In4AgPdSr2 [Amm2] by r²SCAN => PDOS(E_F) of strontium 4d orbitals per eV per atom of Sr 0.34, PDOS(E_F) of palladium 4d orbitals per eV per atom of Pd 0.14, PDOS(E_F) of silver 4d orbitals per eV per atom of Ag 0.041, PDOS(E_F) of indium 5s orbitals per eV per atom of In 0.074, PDOS(E_F) of indium 5p orbitals per eV per atom of In 0.41
In3PtLa3Ge2 [P-62m] by r²SCAN => PDOS(E_F) of germanium 4p orbitals per eV per atom of Ge 0.13
Ag3NiCl6 [R-3] by r²SCAN+U => PDOS(E_F) of silver 4d orbitals per eV per atom of Ag 0.52, PDOS(E_F) of nickel 3d orbitals per eV per atom of Ni 0.052, PDOS(E_F) of chlorine 3p orbitals per eV per atom of Cl 0.36
Ag2Ba8P [C2/m] by r²SCAN => PDOS(E_F) of barium 5d orbitals per eV per atom of Ba 0.73, PDOS(E_F) of silver 4d orbitals per eV per atom of Ag 0.012, PDOS(E_F) of phosphorus 3p orbitals per eV per atom of P 0.15
Ga5Cu3Ca2 [Ibam] by r²SCAN => PDOS(E_F) of calcium 3d orbitals per eV per atom of Ca 0.34, PDOS(E_F) of copper 3d orbitals per eV per atom of Cu 0.099, PDOS(E_F) of gallium 4s orbitals per eV per atom of Ga 0.041, PDOS(E_F) of gallium 4p orbitals per eV per atom of Ga 0.39
TaHf2Si2 [P4/mbm] by r²SCAN => PDOS(E_F) of hafnium 5d orbitals per eV per atom of Hf 0.38, PDOS(E_F) of tantalum 5d orbitals per eV per atom of Ta 0.56, PDOS(E_F) of silicon 3p orbitals per eV per atom of Si 0.061
Zr4NbAl3 [P4/mmm] by r²SCAN => PDOS(E_F) of zirconium 4d orbitals per eV per atom of Zr 0.53, PDOS(E_F) of niobium 4d orbitals per eV per atom of Nb 0.60, PDOS(E_F) of aluminum 3p orbitals per eV per atom of Al 0.079
TiZr2HfN [P4/mmm] by r²SCAN => PDOS(E_F) of hafnium 5d orbitals per eV per atom of Hf 1.62, PDOS(E_F) of zirconium 4d orbitals per eV per atom of Zr 0.92, PDOS(E_F) of titanium 3d orbitals per eV per atom of Ti 0.86, PDOS(E_F) of nitrogen 2p orbitals per eV per atom of N 0.045
Au3Ba5 [C2/m] by r²SCAN => PDOS(E_F) of barium 5d orbitals per eV per atom of Ba 1.11, PDOS(E_F) of gold 5d orbitals per eV per atom of Au 0.037
CoMo3Zr2 [R-3m] by r²SCAN => PDOS(E_F) of zirconium 4d orbitals per eV per atom of Zr 0.68, PDOS(E_F) of molybdenum 4d orbitals per eV per atom of Mo 0.68, PDOS(E_F) of cobalt 3d orbitals per eV per atom of Co 0.93
Nb2LaN3 [Immm] by r²SCAN => PDOS(E_F) of lanthanum 5d orbitals per eV per atom of La 0.23, PDOS(E_F) of lanthanum 4f orbitals per eV per atom of La 0.12, PDOS(E_F) of niobium 4d orbitals per eV per atom of Nb 0.69, PDOS(E_F) of nitrogen 2p orbitals per eV per atom of N 0.16
Sn7Ni2Nd3 [Cmmm] by r²SCAN => PDOS(E_F) of neodymium 5d orbitals per eV per atom of Nd 0.33, PDOS(E_F) of nickel 3d orbitals per eV per atom of Ni 0.29, PDOS(E_F) of tin 5s orbitals per eV per atom of Sn 0.052, PDOS(E_F) of tin 5p orbitals per eV per atom of Sn 0.20